Relaxed structures from a DFT study of these cases:
- MoCl5 adsorbed on hydroxylated monoclinic HfO2(-111), with 2.3 terminal OH and 2.3 bridging OH per nm²
- the reaction MoCl5 → MoCl4* + Cl* on hydroxylated monoclinic HfO2(-111), with 2.3 terminal OH and 2.3 bridging OH per nm²
- the reaction O-H* + MoCl5 → O-MoCl4* + HCl (with that O pulled off the surface) on hydroxylated monoclinic HfO2(-111), with 2.3 terminal OH and 2.3 bridging OH per nm²

They can include metastable forms and reference structures, such as a clean host or a free molecule. Learned potentials proposed many of the starting structures, and made any amorphous part.

A slab (Cl5H12Hf36MoO78, net moment 1 μB), relaxed in r2SCAN+rVV10 with the first 45 atoms held:
132
Lattice="11.8704 0 0 -4.9449 11.0328 0 0 0 30" pbc="T T F"
H 5.751 0.775 6.004
H 0.148 4.439 6
H 6.411 8.122 6.001
O 6.536 0.742 6.556
O 0.933 4.409 6.553
O 7.196 8.091 6.554
H 7.313 2.317 6.789
H 1.708 5.995 6.787
H -3.897 9.674 6.787
O 7.827 3.063 7.194
O 2.221 6.74 7.193
O -3.384 10.418 7.194
O 10.59 0.437 7.717
O 4.985 4.115 7.717
O -0.62 7.793 7.717
O 4.18 0.523 7.891
O -1.425 4.201 7.891
O 4.84 7.878 7.891
O 1.743 1.992 8.309
Hf 9.5 2.307 8.263
O 8.008 5.67 8.308
Hf 3.895 5.984 8.263
O 2.403 9.348 8.307
Hf -1.71 9.662 8.263
Hf 6.26 0.164 8.485
O 8.253 0.694 8.528
Hf 3.756 2.563 8.468
Hf 0.655 3.841 8.484
O 2.648 4.372 8.528
Hf -1.849 6.241 8.467
Hf 6.92 7.519 8.484
O -2.957 8.05 8.527
Hf 4.416 9.918 8.467
Hf 0.508 0.409 8.787
Hf 6.774 4.087 8.787
Hf 1.168 7.764 8.787
O 5.817 2.116 9.188
O 0.213 5.793 9.187
O 6.478 9.47 9.187
O -0.556 2.245 9.378
O 5.71 5.923 9.378
O 0.104 9.6 9.378
O 8.502 3.201 9.728
O 2.897 6.879 9.728
O -2.708 10.556 9.728
O 3.699 2.752 10.437
O -1.909 6.445 10.429
O 4.358 10.116 10.433
O 6.613 0.161 10.809
O 1.003 3.818 10.789
O 7.274 7.504 10.783
O 0.201 0.302 10.94
O 6.474 3.968 10.94
O 0.861 7.659 10.939
Hf 5.485 1.981 11.298
Hf -0.112 5.657 11.291
Hf 6.156 9.329 11.294
Hf 5.998 5.952 11.54
O 4.227 0.414 11.634
Hf -0.274 2.278 11.577
O -1.383 4.091 11.607
O 4.888 7.761 11.615
Hf 0.385 9.639 11.589
O 9.612 1.68 11.675
Hf 8.526 3.507 11.745
O 4.023 5.345 11.656
Hf 2.906 7.149 11.737
O -1.58 9.044 11.688
Hf -2.701 10.856 11.752
Hf 8.371 0.107 11.978
Hf 2.748 3.797 11.984
Hf -2.847 7.48 11.977
O 8.038 5.472 12.339
O 2.44 9.13 12.331
O 1.763 1.795 12.353
O 1.623 5.627 12.486
O -3.968 9.319 12.491
O 7.242 1.963 12.551
O -1.054 6.683 12.835
O 5.207 10.352 12.841
O 4.558 2.998 12.851
O -0.317 2.522 13.607
O 5.98 6.191 13.568
O 0.411 9.9 13.639
O 8.825 3.545 13.933
O 3.197 7.16 13.894
O -2.394 10.885 13.948
O 2.418 3.686 14.058
O -3.199 7.339 14.051
O 3.057 10.982 14.069
Hf 2.161 8.982 14.431
Hf 1.435 1.69 14.497
Hf 7.741 5.372 14.491
Hf 7.6 1.929 14.702
O 6.271 8.721 14.731
O 5.623 1.366 14.827
Hf 4.496 3.229 14.811
O -0.024 5.061 14.769
Hf 1.975 5.585 14.832
Hf -1.11 6.91 14.797
Hf -3.616 9.271 14.808
Hf 5.153 10.543 14.806
O 0.233 0.077 14.989
O 6.53 3.758 14.981
Hf 5.011 7.128 15.034
O 0.919 7.448 15.009
Hf -1.281 3.495 15.149
Hf -0.664 10.865 15.121
O 9.582 1.502 15.347
O -1.526 8.893 15.327
O 4.064 5.236 15.413
O 3.249 1.728 15.49
O 3.933 8.962 15.494
O -2.362 5.415 15.565
O 0.456 2.684 16.081
O 6.692 6.378 16.094
O 1.307 10.052 16.183
H 0.952 3.403 16.548
H 7.209 7.123 16.502
O 1.704 4.999 16.747
O -3.873 8.676 16.722
Cl 7.204 1.659 17.342
O 9.848 3.438 17.283
H 2.455 5.012 17.345
H -3.112 8.715 17.31
H 9.369 2.634 17.549
H 9.305 4.202 17.518
Cl -0.927 10.878 17.682
Mo 1.545 10.249 17.957
Cl 3.761 9.873 18.328
Cl 0.991 8.109 18.504
Cl 6.096 0.152 20.008

A slab (H12Hf36O78), relaxed in r2SCAN+rVV10 with the first 45 atoms held:
126
Lattice="11.8704 0 0 -4.9449 11.0328 0 0 0 30" pbc="T T F"
H 5.751 0.775 6.004
H 0.148 4.439 6
H 6.411 8.122 6.001
O 6.536 0.742 6.556
O 0.933 4.409 6.553
O 7.196 8.091 6.554
H 7.313 2.317 6.789
H 1.708 5.995 6.787
H -3.897 9.674 6.787
O 7.827 3.063 7.194
O 2.221 6.74 7.193
O -3.384 10.418 7.194
O 10.59 0.437 7.717
O 4.985 4.115 7.717
O -0.62 7.793 7.717
O 4.18 0.523 7.891
O -1.425 4.201 7.891
O 4.84 7.878 7.891
O 1.743 1.992 8.309
Hf 9.5 2.307 8.263
O 8.008 5.67 8.308
Hf 3.895 5.984 8.263
O 2.403 9.348 8.307
Hf -1.71 9.662 8.263
Hf 6.26 0.164 8.485
O 8.253 0.694 8.528
Hf 3.756 2.563 8.468
Hf 0.655 3.841 8.484
O 2.648 4.372 8.528
Hf -1.849 6.241 8.467
Hf 6.92 7.519 8.484
O -2.957 8.05 8.527
Hf 4.416 9.918 8.467
Hf 0.508 0.409 8.787
Hf 6.774 4.087 8.787
Hf 1.168 7.764 8.787
O 5.817 2.116 9.188
O 0.213 5.793 9.187
O 6.478 9.47 9.187
O -0.556 2.245 9.378
O 5.71 5.923 9.378
O 0.104 9.6 9.378
O 8.502 3.201 9.728
O 2.897 6.879 9.728
O -2.708 10.556 9.728
O 3.708 2.782 10.442
O -1.909 6.438 10.429
O 4.362 10.109 10.43
O 6.617 0.176 10.788
O 1.01 3.818 10.803
O 7.27 7.505 10.779
O 0.202 0.303 10.943
O 6.472 3.971 10.941
O 0.853 7.647 10.937
Hf 5.473 1.983 11.285
Hf -0.104 5.659 11.292
Hf 6.161 9.326 11.294
Hf 5.989 5.955 11.544
Hf 0.398 9.637 11.542
O 4.216 0.42 11.567
Hf -0.277 2.27 11.587
O -1.374 4.087 11.604
O 4.883 7.766 11.617
O 9.603 1.68 11.685
Hf 8.537 3.523 11.73
O 4.023 5.345 11.695
O -1.575 9.041 11.697
Hf 2.899 7.181 11.775
Hf -2.695 10.858 11.765
Hf 8.366 0.073 11.963
Hf 2.752 3.792 12.003
Hf -2.848 7.483 11.971
O 8.03 5.482 12.337
O 2.414 9.148 12.328
O 1.763 1.803 12.363
O 7.235 1.97 12.539
O 1.625 5.621 12.509
O -3.975 9.311 12.491
O -1.071 6.666 12.835
O 5.21 10.352 12.841
O 4.566 2.947 12.897
O 0.401 10.02 13.549
O -0.336 2.468 13.632
O 5.978 6.207 13.575
O 8.855 3.57 13.901
O 3.201 7.174 13.933
O -2.422 10.883 13.933
O 3.081 11.009 14.049
O 2.424 3.657 14.092
O -3.195 7.359 14.054
Hf 1.477 1.665 14.515
Hf 7.736 5.4 14.492
Hf 7.614 1.964 14.588
Hf 2.06 9.091 14.611
O 6.245 8.744 14.717
O -0.037 5.051 14.766
Hf 1.98 5.597 14.806
Hf -1.124 6.911 14.794
Hf -3.626 9.302 14.791
Hf 5.132 10.547 14.809
Hf 4.506 3.221 14.859
O 0.879 7.416 14.935
O 0.207 0.093 15.035
O 6.565 3.789 15.019
Hf 4.989 7.153 15.03
O 5.719 1.459 15.062
Hf -1.263 3.503 15.137
Hf -0.514 10.79 15.128
O 4.067 5.228 15.432
O -1.565 8.915 15.388
O 9.446 1.544 15.503
O 3.289 1.67 15.567
O -2.375 5.417 15.584
O 3.93 9.018 15.578
O 1.03 9.968 16.036
O 0.466 2.677 16.092
O 6.684 6.405 16.096
H 0.95 3.411 16.543
H 7.194 7.169 16.48
O 1.695 5.053 16.744
O 7.958 8.697 16.721
O 10.03 3.548 17.349
H 2.487 5.035 17.288
H -3.115 8.65 17.255
H 9.345 4.218 17.48
H 9.693 2.682 17.611
